Q: What does LAK give for a 2D form of TaSe₂H (No. 160) (1 layer)?
A: The valence band maximum below the vacuum level is 6.40 eV.

Task: estimate the r2SCAN result for the (11-20) surface of Sc2SbTe (R-3m) (6.2 Å film).
Answer: electronic density of states near the Fermi level (within about 0.2 eV) 0.531 states/eV per atom

Task: estimate the HSE06 result for the (100) surface of Hg3ZnTe4 (I-42m) (16.0 Å film).
Answer: conduction band minimum below the vacuum level 4.16 eV

Task: estimate the PBEsol result for Ge incorporated on the Ga sublattice (site 1 of 2) in GaAl₃As₄ (gallium aluminum arsenide) (No. 8) (1 in 4) (remark: doubtful).
Answer: total magnetic moment per cell 0.444 μB and highest spin magnetic moment among all atomic sites 0.068 μB